Crystal	Space group	Method	Remark	Directional harmonic mean hole mass ⟨1/mh*⟩⁻¹ [m₀]
Ba2 O6 Sc1 Ta1	Pmm2	LAK	doubtful	1.724